Simulation summary

| Crystal | Symmetry | System | Method | Remark | Result |
|---|---|---|---|---|---|
| MgTeO4 | Cmmm | - | r2SCAN+rVV10 | - | hole mass in the heaviest direction 2.19 mₑ; holes' distance to the next band at their edge 0.75 eV; least vertical distance from the electrons' band to the next, near its edge 2.53 eV; holes' least distance to the next band, among the states near their edge 0.68 eV; distance from the electrons' edge to the other spin's 0.00 eV; distance from the holes' edge to the other spin's 0.00 eV |
| CsK2Cu3As2 | R-3m | gap: own, wavelength: 589, thickness: 500 | r2SCAN+rVV10 with independent particles and r2SCAN+rVV10's gap, at long wavelengths | - | long-wave refractive index by independent particles 2.85; long-wave birefringence by independent particles 0.181 |
| HfSe2 | P-3m1 | - | derived from a calculation of effective masses (r2SCAN on HSE06+D3's structure, without spin-orbit coupling) | - | mean hole mass within the layers in r2SCAN 1.56 mₑ |
| CaMgTi2N4 | R-3m | - | r2SCAN | - | formation energy -1.57 eV/atom |
| Zn2InTe2Cl3 | C2 | - | r2SCAN | - | formation energy -0.96 eV/atom |
| CaRhIn5 | P4/mmm | - | r2SCAN | - | volume 23.2 Å³/atom |
| Ag2GaBSe4 | I-4 | - | r2SCAN | - | electronic permittivity 7.97 |
| Rb2AgBi | Cmcm | - | r2SCAN | - | volume 39.8 Å³/atom |
| LaAuBi2 | P4/nmm | - | PBE | - | net magnetic moment 0.00 μB/atom |
| demicheleite-(I) (BiSI) | - | - | r2SCAN+rVV10 | - | mean electron effective mass 0.41 m_e |
| KAlF4 | Ima2 | - | r2SCAN | - | formation energy -3.63 eV/atom |
| Ti3S4 | P6_3/m | - | r2SCAN | - | volume 18.9 Å³/atom |
| GaBr2 | Pnna | - | r2SCAN+rVV10 with independent particles and HSE06's gap, where absorption reaches 1 per μm | 0.41 eV above the gap | photon energy at which absorption reaches 1 per μm 4.12 eV |
| CsCd(NO2)3 | R3 | - | HSE06 | - | calculated least direct gap 4.29 eV |
| wurtsalt ZnZrN2 | - | - | r2SCAN+rVV10 | - | formation energy -1.18 eV/atom |
| Na2Ti2Sb2O | I4/mmm | - | r2SCAN+rVV10 | - | density 4.71 g/cm³; cohesive energy 4.20 eV/atom; states at Fermi level 0.05 per eV per atom |